Simulation summary

* thermal ALD of CoSi on Co/Si-terminated CoSi(100) from Co(tmeda)Cl2, then Si3H8, doses: 10 Pa for 2 s then 100 Pa for 10 s, with 5 s purges, tmeda: tetramethylethylenediamine: a mean-field microkinetic model on optB88-vdW//rev-vdW-DF2 (worse than guessing on published processes) (remark: this model missed its lab check; growth from the precursor alone may be false; the precursor already loosens a ligand as it lands; the model has no sink for the precursor's carbon, so any that stays limits growth; some by-products' volatility is assumed; self-limited growth, off the film's composition, with solid C favoured; the amount may depend on the film's assumed reach) net Co growth per cycle (300 °C) 20 atoms/nm², net Si growth per cycle (300 °C) 39 atoms/nm²
* thermal ALD of CoSi2 on Si-terminated CoSi2(111) from Co(iPr-dad)2, then SiH4, then H2, doses: 10 Pa for 2 s then 100 Pa for 10 s then 100 Pa for 10 s, with 5 s purges, iPr-dad: 1,4-diisopropyl-1,4-diazabutadiene: a mean-field microkinetic model on RPBE//rev-vdW-DF2 (worse than guessing on published processes) (remark: this model missed its lab check; growth from the precursor alone may be false; the model has no sink for the precursor's carbon, so any that stays limits growth; no growth of CoSi2; that may be false, as this functional puts deposition too far uphill; not yet steady) net Co growth per cycle (100 °C) 0.00 atoms/nm², net Si growth per cycle (100 °C) 0.00 atoms/nm²